Crystal & Symmetry & Case & Functional & Result \\
\hline
monoclinic Tl2BaPuBr8 & P2/m, No. 10 & - & r²SCAN+rVV10 shifted to the HSE06 gap & calculated blueshift of the absorption onset from the bandgap 0.03 eV; E_onset (direct absorption, α = 10/μm) 1.50 eV; absorption coefficient at 589 nm from direct transitions 6.4 per μm; maximum theoretical PV efficiency for a 0.5-micrometer-thick absorber (direct absorption only) 31.9 % \\
monoclinic TlCdSnCl5 & C2/c, No. 15 & recoil-free γ-ray resonance absorption by tin-119 & r²SCAN+rVV10 & δIS (Sn, rel. to CaSnO3 or SnO2) 4.37 mm/s; quadrupole splitting (QS) at the Sn site 0.62 mm/s; electric field gradient (EFG) Vzz at tin nuclei -7.45 ×10²¹ V/m²; Sn-site field-gradient asymmetry parameter 0.08 \\
tetragonal PrAuBi2 & P4/nmm, No. 129 & - & r²SCAN+rVV10 & volume-normalized absorption cross section of a small nanosphere in water (400–700 nm) 13 μm²/μm³; volume-normalized absorption cross section of a small nanosphere in water (700–1350 nm) 4.1 μm²/μm³ \\
rhombohedral Ca4ZnGa2 & R-3m, No. 166 & - & r²SCAN & cell volume per atom 28 Å³/atom \\
orthorhombic Ca3Au2Si3 & Cmcm, No. 63 & - & r²SCAN & DOS at the Fermi level 0.34 per eV per atom \\
monoclinic Sc2Pd2Ge & C2/c, No. 15 & - & r²SCAN & Im ε_inter at ħω = 3 eV 12; Im ε_inter at ħω = 5 eV 9.5 \\
orthorhombic HfZr5Ru6 & Immm, No. 71 & - & r²SCAN & unscreened free-carrier plasma energy ħω_p 4.53 eV; lowest principal unscreened plasma frequency 4.43 eV; energy of the lowest plasmon mode 12.32 eV; total solar absorptance of an opaque surface 45 %; luminous transmittance T_lum for a 10 nm thin film 22 %; hyperbolic window width 0.00 eV \\
tetragonal HfRhAuZn & I-4m2, No. 119 & - & r²SCAN & DOS at the Fermi level 0.12 per eV per atom \\
C4H6FKN2O6S & P-1 & - & r²SCAN+rVV10 & mean Bader effective charge QB of F -0.67 e \\
tetragonal CaMnPH & P4/nmm, No. 129 & - & HSE & calculated direct band gap 1.59 eV \\
hexagonal Sc3Mn3Al7Si5 & P63/mmc, No. 194 & - & r²SCAN & DOS at the Fermi level 0.14 per eV per atom \\
monoclinic Ca2Co2Sn2C & C2/m, No. 12 & - & r²SCAN & maximum ρλ over the transport axes 67.1 ×10⁻¹⁶ Ω m² \\
trigonal K3NaCu2F9 & P-3m1, No. 164 & - & r²SCAN & mean Bader effective charge QB of K 0.90 e; mean Bader effective charge QB of Na 0.90 e; mean Bader effective charge QB of Cu 1.59 e; mean Bader effective charge QB of F -0.75 e \\
monoclinic C6H4N2S2 & P21/c, No. 14 & - & HSE & calculated band-gap energy 3.4 eV \\
cubic Sc3Co6Si2 & Im-3m, No. 229 & - & r²SCAN & DOS at the Fermi level 0.57 per eV per atom \\
monoclinic Tl2YP2S7 & C2/c, No. 15 & - & r²SCAN+rVV10 & cell volume per atom 25 Å³/atom \\
orthorhombic sodium aluminum tetrafluoride (NaAlF4) & Cmcm, No. 63 & - & r²SCAN & aluminum 3p occupation number per atom 0.5; mean energy of the filled aluminum 3p states measured from the valence band edge -3.61 eV; fluorine 2p occupation number per atom 5.7; mean energy of the filled fluorine 2p states measured from the valence band edge -1.94 eV \\
DyNiGa4 & Cmcm & - & r²SCAN & DOS at the Fermi level 0.30 per eV per atom \\
monoclinic ordered Rb0.5K0.5TlO & Cm, No. 8 & - & r²SCAN & thallium 6p occupation number per atom 1.1; mean energy of the filled thallium 6p states measured from the valence band edge -1.79 eV; oxygen 2p occupation number per atom 5.0; mean energy of the filled oxygen 2p states measured from the valence band edge -1.83 eV \\
tetragonal MgZr4 & I4/m, No. 87 & - & r²SCAN & electric field gradient (EFG) Vzz at magnesium nuclei 0.29 ×10²¹ V/m²; Mg-site field-gradient asymmetry parameter 0.00; modulus of the magnesium nuclear quadrupole coupling e²Qq/h 1.40 MHz; maximum magnesium nuclear quadrupole resonance (NQR) frequency 0.419 MHz; electric field gradient (EFG) Vzz at zirconium nuclei -2.34 ×10²¹ V/m²; Zr-site field-gradient asymmetry parameter 0.32 \\
Na3Cd2SbO6 & C2/m & - & r²SCAN & electron effective mass for density of states calculations 0.32 mₑ; 300 K effective density of conduction-band states NC 4.5e+18 cm^-3; energy separation to the next conduction band 3.89 eV; effective mass of a hole (m*h) 4.7 mₑ; effective hole mass for density of states calculations 9.4 mₑ; hole effective density of states (Nv) at 300 K 7.3e+20 cm^-3 \\
Nb2WFe & P4/mmm & - & r²SCAN & 4d-projected local density of states at the Fermi level per eV per niobium atom 0.65; 5d-projected local density of states at the Fermi level per eV per tungsten atom 0.47; 3d-projected local density of states at the Fermi level per eV per iron atom 0.61 \\
CaAu2Sn & P63/mmc & - & r²SCAN & DOS at the Fermi level 0.46 per eV per atom \\
hexagonal SrRu2O6 & P63/mcm, No. 193 & - & r²SCAN & mean Bader effective charge QB of Sr 1.71 e; mean Bader effective charge QB of Ru 2.13 e; mean Bader effective charge QB of O -0.99 e \\